{"compound": "clean m-HfO2(-111)", "system": "one impact of a neutral 5 eV O atom, incident along the normal, on a line that passes 0.80 Å from O 1.2 Å below the top and 1.59 Å from Hf 1.2 Å below the top, slab at 0 K", "method": "r²SCAN molecular dynamics", "remark": "one trajectory, not a mean", "deepest penetration of the oxygen projectile beneath the uppermost slab atom (negative if it stays above that atom) [angstrom]": 0.93, "minimum projectile–Hf separation during the impact [angstrom]": 1.69, "minimum projectile–O separation during the impact [angstrom]": 1.22}